| Formula | Space group | Theory | Density ρ [g/cc] | Average nearest-neighbor distance [Å] | Cell parameter a [Å] | b lattice parameter [Å] | c [Å] | Mean bond length at the P site for 4-fold coordination [Å] |
|---|---|---|---|---|---|---|---|---|
| ordered InAs0.25P0.75 | Amm2 | GGA-PBE | 4.787 | 2.591 | 4.258 | 8.511 | 12.01 | 2.591 |